DFT results

Within HSE, Ba2AlTaO6 (Fm-3m) is found to have a calculated least direct gap of 5.18 eV.